DFT results

β-Si3N4(0001) surface with 6.0 NH2/nm² and 6.0 NH/nm², reaction N-Hf(C5H5)(NMe2)2* + NH3 + NH3 → N-Hf(C5H5)(NH2)(NMe2)* + HNMe2 + NH3 (co-reactant's ligand exchange; following N-H* + HfCp(NMe2)3 → N-Hf(C5H5)(NMe2)2* + HNMe2; the grafted Hf is bonded to one NH of the surface), 1.50 nm² cell
functional: transition-state theory on rev-vdW-DF2//r2SCAN+rVV10
remark: r2SCAN+rVV10 missed its lab check on barriers
base-10 logarithm of the rate constant (s⁻¹) at 100 °C, with the adsorbed state as the initial state: 0.1
base-10 logarithm of the rate constant (s⁻¹) at 200 °C, with the adsorbed state as the initial state: 2.3
base-10 logarithm of the rate constant (s⁻¹) at 300 °C, with the adsorbed state as the initial state: 3.7
base-10 logarithm of the rate constant (s⁻¹) at 400 °C, with the adsorbed state as the initial state: 4.6

near-interface Si vacancy in a pseudomorphic Si0.75Ge0.25/Si(001) heterostructure, 0.7 Å into the Si from interface 1, at a site bonded to 4 Si
functional: hybrid DFT (HSE06)
remark: one site in one model
integrated spin density in charge state +2: 0.00 μ_B
shortest Si-Si distance across the vacancy in charge state +2: 3.78 angstrom

gas-phase reaction Zr(NMe2)3(NEt2) → Zr(NHEt)(NMe2)3 + C2H4
functional: ωB97M(2)//PBE0-D3(BJ)
remark: not checked against measurements
reaction enthalpy at 298 K: 85.8 kJ mol⁻¹

HF2⁻-induced Si–O bond scission in Si(CH3)(OH)2–OH (low-k OSG cluster model) in aqueous solution, 3 further explicit waters, etchant at 1 mol/L, associative path
functional: PBE0-D3(BJ)/SMD//B3LYP-D4
remark: this method missed its lab check
free energy of the pre-reaction complex with respect to the isolated reactants at 25 °C: 6.0 kJ mol⁻¹
G_rel of the Si–F bond-forming, H-transfer transition state TS1 (25 °C, zero at separated reactants): 68.1 kJ mol⁻¹
relative free energy ΔG of the adduct IM1 at 25 °C (separated reactants taken as zero): 46.7 kJ mol⁻¹
Gibbs energy ΔG at 25 °C of transition state 2 (2 hydrogen transfers) referenced to infinitely separated reactants: 53.4 kJ mol⁻¹
Gibbs energy ΔG of the 2nd intermediate (addition complex) relative to the infinitely separated reactants at 25 °C: 45.9 kJ mol⁻¹
Gibbs energy of the third reaction intermediate (adduct) minus the summed Gibbs energies of the individual reactants at 25 °C: 42.7 kJ mol⁻¹

F_O defect in amorphous InGaZnO4 with a low mass density of 5.24 g cm⁻³, at an O site originally bonded to Ga at 1.80 Å, Ga at 1.87 Å, Zn at 1.95 Å
functional: DFT (r2SCAN)
remark: a learned potential made the glass; not checked against measurements; one site in one model; the ion has left its site, so it's more like an interstitial near a neutral vacancy
transition level ε(+1/-1) measured down from the CBM: -0.62 eV

TaN [P-62m], F bound to the Ta vacancy, the lowest of the inequivalent Ta sites, F next to 3 Ta and 6 N
functional: DFT (r2SCAN)
remark: not checked against measurements
interstitial F–vacancy binding energy without zero-point correction (positive = attractive): 1.90 eV
ZPE-corrected binding energy of interstitial fluorine to the vacancy (positive for attraction): 1.91 eV

amorphous SiO2 of low density, one H2O molecule
functional: PBE0-D3(BJ) on r2SCAN+rVV10 geometries
remark: not checked against measurements; the glass is a bond-switching model
solution energy E_sol at the lowest-energy site (gas-phase reference, negative = bound, median over 5 simulation cells): -0.44 eV

amorphous ternary oxide containing indium and zinc in a mole ratio of 1 to 3, O atom (neighbours In at 2.08 Å (which has 5 O), Zn at 2.12 Å (5 O), Zn at 2.15 Å (4 O), In at 2.21 Å (5 O); 2.87 Å from the defect) at an O vacancy (charge +2; the missing O was bonded to 2 In and 2 Zn; nearest metals In at 1.6 Å, Zn at 2.8 Å, In at 2.8 Å, Zn at 3.2 Å and Zn at 3.2 Å)
functional: LAK on r2SCAN geometries
remark: such values missed their lab check; a learned potential made the glass; includes a lasting rearrangement of the glass
oxygen-17 quadrupolar coupling C_Q: -3.08 MHz
η (EFG): 0.80